bare Rh(111), surface Rh atom (bonded to 9 Rh, and to O of the adsorbate; 0.1 Å above the adsorbate-free surface's top heavy atom) beside reacted AlMe2(OiPr) (split into C4H10AlO (on Rh) and CH3 (on Rh)), coverage 1.01 per nm² / PBEsol ΔSCF on r²SCAN+rVV10 geometries (remark: its lab check passed, but had no case like this; other products may be lower) / Fermi-referenced Rh 3d5/2 XPS binding energy calibrated to a single measured peak 307.05 eV / Rh 3d5/2 BE shift from the substrate signal -0.16 eV